PBEsol ΔSCF on r2SCAN+rVV10 geometries gives an N atom (bonded to 2 C and Hf, and to Ir of the surface; one of 2 alike) of intact adsorbed Hf(NEtMe)4 on bare Ir(111) (coverage 0.63 per nm²) (remark: not checked against measurements) a core-level N 1s binding-energy shift (relative to N bonded to 2 C and Hf in gaseous Hf(NEtMe)4, after adding the adsorbate-free surface's work function) of 0.82 eV.
PBEsol ΔSCF on r2SCAN geometries predicts that the N–Sn complex (N_i–Sn_Hf) in monoclinic hafnium(IV) oxide (charge +1, atom: N with 2 O at 1.46 to 1.52 Å and 2 Hf at 2.15 to 2.43 Å, part of the defect) (remark: such values missed their lab check) has a N 1s core-level binding energy shift relative to substitutional N on the O site in charge state -1 of 5.28 eV.
PBEsol ΔSCF on r2SCAN+rVV10 geometries predicts that an N atom (in C6H18N3Sn; bonded to 2 C and Sn) of reacted Sn(NMe2)4 (split into C6H18N3Sn (on Ta) and C2H6N (on Ta)) on clean c-TaN(100) with a distorted structure (0.65 nm⁻² coverage) (remark: not checked against measurements; the thin slab distorts; the surface is metastable, as it has a lower form; the slab is probably too thin, so it may be 0.4 eV off; other products may be lower; the hole is probably overscreened in this small cell) has a N 1s BE shift vs. N bonded to 2 C and Sn in Sn(NMe2)4(g) (WF of adsorbate-free surface added) of -1.19 eV.
r2SCAN ΔSCF on r2SCAN+rVV10 geometries gives an N atom (in C8H24N4Ta; bonded to 2 C and Ta; N-C 1.44 to 1.46 Å, N-Ta 2.04 Å) of reacted Ta(NMe2)5 (split into C8H24N4Ta (on Si and Ti) and C2H6N (on Ti)) on bare C54-TiSi2(001) (coverage 0.64 per nm²) (remark: not checked against measurements; the thin slab distorts; the surface is metastable, as it has a lower form; other products may be lower) a core-level N 1s binding-energy shift (relative to N bonded to 2 C and Ta in gaseous Ta(NMe2)5, a mean over 5 such atoms, after adding the adsorbate-free surface's work function) of -0.75 eV, an initial-state part of the N 1s shift (relative to N bonded to 2 C and Ta in gaseous Ta(NMe2)5, a mean over 5 such atoms, after adding the adsorbate-free surface's work function) of 1.21 eV and a final-state (screening) part of the N 1s shift (relative to N bonded to 2 C and Ta in gaseous Ta(NMe2)5, a mean over 5 such atoms, after adding the adsorbate-free surface's work function) of -1.96 eV.
HSE06 ΔSCF on r2SCAN+rVV10 geometries predicts that an N atom (in C9H24N3Zr; bonded to 2 C and Zr, and to Zr of the surface) of the adsorbed product of the step O-H* + Zr(NEtMe)4 → O-Zr(NEtMe)3* + HNEtMe on hydroxylated m-ZrO2(001) at a bridging OH coverage of 7.5 nm⁻² (0.93 nm⁻² coverage) (remark: not checked against measurements; the product may have lower forms) has a ΔBE(N 1s) vs. N bonded to 2 C and Zr in Zr(NEtMe)4(g) of 0.00 eV.
RPBE ΔSCF on r2SCAN+rVV10 geometries gives an N atom (bonded to 2 C and Si, and to Cu of the surface) of intact adsorbed SiH3(NMe2) on bare Cu(111) (coverage 1.14 per nm²) (remark: not checked against measurements) a core-level N 1s binding-energy shift (relative to N bonded to 2 C and Si in gaseous SiH3(NMe2), after adding the adsorbate-free surface's work function) of -0.72 eV.
r2SCAN ΔSCF on r2SCAN+rVV10 geometries predicts that an N atom (in C6H20N4Ta; bonded to 2 C and Ta; one of 2 alike) of the adsorbed product of the step O-Ta(NMe2)4* + NH3 → O-Ta(NH2)(NMe2)3* + HNMe2 (earlier: Ta(NMe2)5 binds at O-H and loses NMe2 as HNMe2) on hydroxylated α-cristobalite SiO2(101) (single silanols, 4.9 OH/nm²) (0.61 nm⁻² coverage) (remark: not checked against measurements; the product may have lower forms) has a core-level N 1s binding-energy shift relative to N bonded to 2 C and Ta in gaseous Ta(NMe2)5, a mean over 5 such atoms of 0.79 eV, a N 1s ΔEi, initial-state part, relative to N bonded to 2 C and Ta in gaseous Ta(NMe2)5, averaged over 5 such atoms of 1.27 eV and a core-hole screening contribution to the nitrogen 1s shift relative to N bonded to 2 C and Ta in gaseous Ta(NMe2)5, mean of 5 such atoms of -0.48 eV.
HSE06 ΔSCF gives an N atom (bonded to 1 Si at 1.68 Å and 3 Ga at 2.05 to 2.07 Å; bonded to the added Si; 1.4 Å into the GaN from the interface at the Ga face (0001) of GaN) at a Ga dangling bond (backed by three N) with Si in place of the Ga (charge +2; 1.3 Å into the GaN from the interface at the Ga face (0001) of GaN) in a stack of SiO2 on polar-face GaN (remark: atoms' shifts narrowly missed their lab check; one small model of the interface) a N 1s core-level shift relative to the same atom in the defect-free structure of 1.90 eV.
RPBE ΔSCF on r2SCAN+rVV10 geometries gives an N atom (in C2H6N; bonded to 2 C, and to 2 Re of the surface) of the adsorbed product of the step SiMe3(NMe2) → SiMe3* + NMe2* on adsorbate-free Re(0001) (0.95 nm⁻² coverage) (remark: not checked against measurements; the product may have lower forms) a core-level N 1s binding-energy shift (relative to N bonded to 2 C and Si in gaseous SiMe3(NMe2), after adding the adsorbate-free surface's work function) of -0.30 eV.
HSE06 ΔSCF gives an N atom (bonded to 3 Ga at 1.94 to 1.95 Å and 1 Ge at 2.02 Å; bonded to the added Ge; 1.6 Å into the GaN from the interface at the Ga face (0001) of GaN) at a Ga dangling bond (backed by three N) with Ge in place of the Ga (charge 0; 0.6 Å into the GaN from the interface at the Ga face (0001) of GaN) in a stack of Al2SiO5 on (0001)-oriented GaN (remark: atoms' shifts narrowly missed their lab check; one small model of the interface) a N 1s core-level shift relative to the same atom in the defect-free structure of -0.06 eV.
HSE06 ΔSCF predicts that an N atom (bonded to 3 Si at 1.74 to 1.80 Å; 3.4 Å from the defect's centre; 2.5 Å into the amorphous Si3N4 from the interface) at an N vacancy (charge -1; 3.2 Å into the amorphous Si3N4 from the interface) in a stack of Si3N4 layer on the (001) surface of silicon (remark: atoms' shifts narrowly missed their lab check; one small model of the interface) has a N 1s core-level shift relative to the same atom in the defect-free structure of -0.79 eV.
HSE06 ΔSCF on r2SCAN geometries gives the Ti–N complex (Ti_Mo–N_S) in molybdenite (moly disulfide) (P6_3/mmc, #194) (2H polytype, at the measured lattice, charge -1, atom: N with 1 Ti at 1.97 Å and 2 Mo at 1.98 Å, part of the defect) (remark: such values missed their lab check) a N 1s core-level binding energy shift relative to substitutional N on the S site in charge state -1 of 0.01 eV.
r2SCAN ΔSCF gives N on O's site next to Si on La's site in hexagonal La2O3 (P-3m1) (charge -2, on the O site with 6 La at 2.73 Å, atom: N with 1 Si at 1.81 Å and 5 La at 2.55 to 2.90 Å, part of the defect) (remark: such values missed their lab check) a N 1s core-level binding energy shift relative to substitutional N on the O site in charge state -1 of 0.37 eV, an initial-state term of ΔEB(N 1s) (reference: N on the O site, defect charge -1) of 0.24 eV and a core-hole screening contribution to the N 1s binding-energy shift with respect to substitutional N_O with charge -1 of 0.13 eV.
r2SCAN ΔSCF on HSE06 geometries gives an N atom (bonded to 1 H at 1.01 Å and 3 Ga at 1.95 Å; bonded to the added H; 6.3 Å into the Al0.25Ga0.75N from the interface at the Ga face (0001) of GaN) at interstitial H (charge +1; 5.3 Å into the Al0.25Ga0.75N from the interface at the Ga face (0001) of GaN) in a stack of epitaxial Al0.25Ga0.75N on GaN(0001) with no misfit strain relaxation (remark: atoms' shifts narrowly missed their lab check; one small model of the interface; the alloy is an ordered stand-in) a N 1s core-level shift relative to the same atom in the defect-free structure of 1.27 eV.
r2SCAN ΔSCF on r2SCAN+rVV10 geometries predicts that an N atom (in NH2; bonded to 2 H, and to 2 Ni of the surface) of the adsorbed product of the step NH3 → NH2* + H* (NH3 dissociates at a bond to H) on adsorbate-free Ni(111) (1.20 nm⁻² coverage) (remark: not checked against measurements; the product may have lower forms) has a N 1s BE shift from N with 3 bonded H neighbors in NH3 vapor (WF of the adsorbate-free surface added) of -2.86 eV, a N 1s binding-energy shift excluding final-state relaxation, with the pre-adsorption surface work function added (reference: N bonded to 3 H in gas-phase NH3) of 1.71 eV and a final-state (FS) term of the N 1s CLS (ref. N bound to 3 H in NH3 gas, adsorbate-free surface WF added) of -4.57 eV.
HSE06 ΔSCF on r2SCAN+rVV10 geometries gives an N atom (bonded to 2 H and C, and to Ga of the surface) of intact adsorbed aniline on clean (110) surface of In0.5Ga0.5As (0.69 nm⁻² coverage) (remark: not checked against measurements; the alloy is an ordered stand-in) a N 1s binding energy shift relative to N bonded to 2 H and C in gas-phase aniline of 0.04 eV.
r2SCAN ΔSCF on r2SCAN+rVV10 geometries predicts that an N atom (in C8H25HfN4; bonded to H, 2 C and Hf) of reacted Hf(NMe2)4 (turned into C8H25HfN4 (with H from the slab, on O)) on Si0.5Ge0.5(100), with OH on each dimer's Si and H on its Ge, on alternate sides of the row (coverage 0.82 per nm²) (remark: not checked against measurements; one random arrangement of the alloy; other products may be lower) has a N 1s binding energy shift relative to N bonded to 2 C and one Hf in gas-phase TDMAH of 1.24 eV, an initial-state contribution to ΔCEBE(N 1s) w.r.t. N bonded to 2 C and Hf in an isolated Hf(NMe2)4 molecule of 1.79 eV and a final-state contribution to the N 1s binding energy shift relative to N bonded to 2 C and Hf in gas-phase Hf(NMe2)4 of -0.55 eV.
r2SCAN ΔSCF on r2SCAN+rVV10 geometries gives an N atom (in C12H33N4Zr; bonded to 2 C and Zr; one of 3 alike) of reacted Zr(NEtMe)4 (turned into C12H33N4Zr (with H from the slab, on O)) on β-Si3N4(0001) with 6.0 OH and 6.0 NH per nm² (coverage 0.67 per nm²) (remark: not checked against measurements; the surface is metastable, as it has a lower form; other products may be lower) a ΔBE(N 1s) vs. N bonded to 2 C and Zr in Zr(NEtMe)4(g) of 0.06 eV, an initial-state part of the N 1s shift (relative to N bonded to 2 C and Zr in gaseous Zr(NEtMe)4) of 0.85 eV and a final-state (screening) part of the N 1s shift (relative to N bonded to 2 C and Zr in gaseous Zr(NEtMe)4) of -0.79 eV.
PBEsol ΔSCF on r2SCAN geometries gives the H–N complex (H_i–N_P) in InP (indium monophosphide) (charge +1, atom: N with 1 H at 1.03 Å and 3 In at 2.25 Å, part of the defect) (remark: such values missed their lab check; one k-point can split like atoms by about 0.3 eV) a N 1s core-level binding energy shift relative to substitutional N on the P site in charge state 0 of 0.78 eV.
PBEsol ΔSCF on r2SCAN geometries gives the Zn–F complex (Zn_Ga–F_N) in GaN (gallium mononitride) (charge +1, atom: N with 3 Ga at 1.91 to 1.93 Å and 1 Zn at 1.95 Å, 1.9 Å from the defect) (remark: such values missed their lab check) a N 1s core-level binding energy shift from the defect-free crystal of 0.07 eV.
r2SCAN ΔSCF on r2SCAN+rVV10 geometries gives an N atom (bonded to C and W, and to Mg of the surface) of intact adsorbed W(NtBu)2(NMe2)2 on clean (100) surface of MgO (0.57 nm⁻² coverage) (remark: not checked against measurements) a core-level N 1s binding-energy shift (relative to N bonded to C and W in gaseous W(NtBu)2(NMe2)2) of -0.11 eV, an initial-state part of the N 1s shift (relative to N bonded to C and W in gaseous W(NtBu)2(NMe2)2) of 0.64 eV and a final-state (screening) part of the N 1s shift (relative to N bonded to C and W in gaseous W(NtBu)2(NMe2)2) of -0.75 eV.
PBEsol ΔSCF on r2SCAN geometries gives an N atom (bonded to 4 Ti at 1.91 to 2.35 Å and 1 La at 2.35 Å; bonded to the added La; 0.3 Å into the electrode from the electrode's outer plane) at La on Ti's site (0.6 Å outside the electrode's outer plane) in a stack of monoclinic ZrO2(010) sandwiched between TiN(001) electrodes with an excess of 5.5 O atoms/nm² (remark: atoms' shifts narrowly missed their lab check; one small model of the interface) a N 1s core-level shift relative to the same atom in the defect-free structure of -0.44 eV, an initial-state N 1s binding energy shift relative to the same atom in the defect-free structure of -0.52 eV and a final-state component of the N 1s CLS vs. the same atom in the defect-free cell of 0.08 eV.
PBEsol ΔSCF on r2SCAN+rVV10 geometries predicts that an N atom (bonded to 2 N) of intact adsorbed benzotriazole on bare Ge(100) in the p(2×2) buckled-dimer reconstruction (0.78 nm⁻² coverage) (remark: not checked against measurements; less sure, as electrons probably drifted into a level that the hole pulls down) has a core-level N 1s binding-energy shift (relative to N bonded to 2 N in gaseous benzotriazole) of -1.13 eV.
RPBE ΔSCF on r2SCAN+rVV10 geometries gives an N atom (in a molecule with no bond to the surface; bonded to 2 N) of intact adsorbed benzotriazole on Ru(0001)-(1×1)-H with H in all fcc hollows (0.99 nm⁻² coverage) (remark: not checked against measurements; a charge-transfer final state, so the main line may lie higher) a core-level N 1s binding-energy shift (relative to N bonded to 2 N in gaseous benzotriazole, after adding the adsorbate-free surface's work function) of -1.62 eV.
HSE06 ΔSCF gives an N atom (bonded to 1 N at 1.65 Å, 2 Si at 1.75 to 1.86 Å and 1 Ga at 2.10 Å; 3.4 Å from the defect's centre; 1.3 Å into the amorphous Si3N4 from the interface at the metal face (0001) of Al0.25Ga0.75N) at an N dangling bond (backed by two Si and one Al) with Se in place of the N (charge +2; 1.4 Å into the amorphous Si3N4 from the interface at the metal face (0001) of Al0.25Ga0.75N) in a stack of Si3N4 on polar-face Al0.25Ga0.75N (remark: atoms' shifts narrowly missed their lab check; one small model of the interface; includes a wider rearrangement of the stack; its carriers may lie in a trap of the stack's own; a bond of the stack has broken; includes this model's interface dipole) an EB(N 1s) − ⟨EB⟩(N 1s inside defect-free Al0.25Ga0.75N) of 2.66 eV.
HSE06 ΔSCF predicts that an N atom (bonded to 1 Al at 1.81 Å and 3 Ga at 1.92 to 2.02 Å; 2.0 Å from the defect's centre; 1.5 Å into the Al0.25Ga0.75N from the interface at the metal face (0001) of Al0.25Ga0.75N) at a Ga dangling bond (backed by three N) (charge 0; spin moment 1 μB; 0.5 Å into the Al0.25Ga0.75N from the interface at the metal face (0001) of Al0.25Ga0.75N) in a stack of SiO2 on polar-face Al0.25Ga0.75N (remark: atoms' shifts narrowly missed their lab check; one small model of the interface; the mean of any spin-split line) has an EB(N 1s) − ⟨EB⟩(N 1s inside defect-free Al0.25Ga0.75N) of -0.34 eV.
PBEsol ΔSCF on r2SCAN+rVV10 geometries gives an N atom (in C6H14N; bonded to 2 C, and to Ti of the surface) of the adsorbed product of the step SiH3* → SiH2* + H* (earlier: SiH3(NiPr2) dissociates at its bond to NiPr2) on bare TiN(100) (coverage 0.86 per nm²) (remark: not checked against measurements; the product may have lower forms) a ΔBE(N 1s) vs. N bonded to 2 C and Si in SiH3(NiPr2)(g) (adsorbate-free surface work function added) of -3.18 eV.
HSE06 ΔSCF on r2SCAN geometries gives Ti on Al's site next to Y on Al's site in wurtzite AlN (P63mc) (charge +1, atom: N with 1 Ti at 1.88 Å, 2 Al at 1.89 Å and 1 Y at 2.20 Å, 1.9 Å from the defect) (remark: such values missed their lab check) a N 1s core-level binding energy shift from the defect-free crystal of 0.49 eV.
PBEsol ΔSCF on r2SCAN geometries gives the Sr–N complex (Sr_La–N_O) in rhombohedral lanthanum aluminium oxide (R-3c, #167) (charge +2, atom: N with 2 O at 1.46 to 1.52 Å, 1 Al at 1.83 Å, 1 La at 2.40 Å and 1 Sr at 2.64 Å, part of the defect) (remark: such values missed their lab check) a N 1s core-level binding energy shift relative to substitutional N on the O site in charge state -1 of 6.22 eV.
PBEsol ΔSCF on r2SCAN geometries gives Si on B's site next to Si on B's site in BN (F-43m) (charge 0, atom: N with 2 B at 1.48 Å and 2 Si at 1.74 Å, 1.7 Å from the defect) (remark: such values missed their lab check) a N 1s core-level binding energy shift from the defect-free crystal of -0.87 eV.
r2SCAN ΔSCF on r2SCAN+rVV10 geometries gives an N atom (in H3N2; bonded to H and N, and to 2 Ta of the surface) of the adsorbed product of the step N2H4 → NHNH2* + H* (N2H4 dissociates at a bond to H) on adsorbate-free Ta(110) (0.81 nm⁻² coverage) (remark: not checked against measurements; the product may have lower forms) a N 1s binding energy shift with respect to N bound to 2 H and another N in gaseous N2H4 (adsorbate-free surface's work function added) of -1.85 eV, a N 1s BE shift due to initial-state effects (reference: N attached to 2 H and one other N in an isolated N2H4 molecule, after addition of the work function of the surface without adsorbate) of 2.10 eV and a screening contribution to the N 1s binding energy shift with respect to N bound to 2 H and N in gaseous N2H4 (adsorbate-free surface work function added) of -3.95 eV.
PBEsol ΔSCF on HSE06 geometries predicts that an N atom (bonded to 3 Si at 1.71 to 2.06 Å; 3.2 Å from the defect's centre; 3.2 Å into the amorphous Si3N4 from the interface) at an O vacancy (charge -1; spin moment 1 μB; 0.3 Å into the amorphous Si3N4 from the interface) in a stack of SiO2 film on Si3N4 (remark: atoms' shifts narrowly missed their lab check; one small model of the interface; the mean of any spin-split line; the carrier is trapped on other atoms nearby) has a N 1s core-level shift relative to the same atom in the defect-free structure of -1.40 eV.